transition-state theory on optB88-vdW//r2SCAN+rVV10 gives the reaction O-H* + HfI4 → O-HfI3* + HI on amorphous Ta₂O₅ with 4.7 OH per 100 Å² of surface (1.27 nm² cell, gas at 10 Pa) (remark: r2SCAN+rVV10 missed its lab check on sticking probabilities; includes a surface proton's move; one patch of a glass that a learned potential made; the slab has a lower form) a base-10 logarithm of the per-site net rate in s⁻¹ at 150 °C, assuming no competing reactions of 2.2, a base-10 logarithm of the per-site net rate in s⁻¹ at 250 °C, assuming no competing reactions of 3.7, a base-10 logarithm of the per-site net rate in s⁻¹ at 350 °C, assuming no competing reactions of 3.9 and a base-10 logarithm of the per-site net rate in s⁻¹ at 450 °C, assuming no competing reactions of 3.9. transition-state theory on optB88-vdW//r2SCAN+rVV10 (no better than guessing on published processes) gives the initial uptake of (ethylcyclopentadienyl)(pyrrolyl)ruthenium with no inhibitor on amorphous Si3N4 with 4.3 NH2 and 4.3 NH per nm² versus amorphous SiO2 with 4.1 OH per nm² (precursor at 10 Pa) (remark: r2SCAN+rVV10 missed its lab check on sticking probabilities; first steps on ideal surfaces, not a film's selectivity; one patch of a glass that a learned potential made; the limits are for a further step that takes 1 s or no time; the slab has a lower form; this approach missed its lab check on selectivity; uptake on SiO2 is rough) a lower bound on log10 of the Si₃N₄:SiO₂ uptake-rate ratio at 250 °C of -11.9 and an upper limit of log10 of the uptake rate on Si₃N₄ over that on SiO₂ at 250 °C of -9.5. transition-state theory on HSE06-D3(BJ)//r2SCAN+rVV10 with a CCSD(T) cluster correction gives the etch step (*N)2(*NH)SiF + CHF3(g) → (*N)2SiF2···*NH(CHF2) (CHF3 adding across the Si-N back bond (to *NH)) on β-Si₃N₄(0001) with a mixed termination of 6.0 NH and 6.0 F per nm² (1.50 nm² cell) (remark: r2SCAN+rVV10 missed its lab check on barriers) a log10 of the forward rate per vacant site (s⁻¹) from the gas at a reactant partial pressure of 1 Torr and 25 °C of -64.9, a log10 of the forward rate per vacant site (s⁻¹) from the gas at a reactant partial pressure of 1 Torr and 250 °C of -37.0, a log10 of the forward rate per vacant site (s⁻¹) from the gas at a reactant partial pressure of 1 Torr and 600 °C of -22.0, a log10 of the rate constant in s⁻¹ for reaction from the adsorbed state at 25 °C of -57.1 and a log10 of the rate constant in s⁻¹ for reaction from the adsorbed state at 250 °C of -28.0. LAK on r2SCAN geometries predicts that an O atom (neighbours Ga at 1.86 Å (which has 3 O), Zn at 2.02 Å (5 O), In at 2.39 Å (6 O), In at 2.41 Å (6 O); 2.91 Å from the defect) at an O vacancy (charge +1; the missing O was bonded to 1 In, 1 Ga and 2 Zn; nearest metals Ga at 1.8 Å, Zn at 2.2 Å, Zn at 2.3 Å, In at 2.5 Å and Zn at 3.5 Å) in a-In–Ga–Zn–O with cation ratio In:Ga:Zn = 2:1:3 (remark: not checked against measurements; a learned potential made the glass; this form is never the stable one in HSE06) has an isotropic ¹⁷O hyperfine constant a_iso of -38.7 MHz, a smallest-magnitude principal value of the ¹⁷O hyperfine tensor of -27.7 MHz, a ¹⁷O hyperfine tensor eigenvalue of second-largest magnitude of -28.0 MHz and a largest-magnitude principal value of the ¹⁷O hyperfine tensor of -60.5 MHz.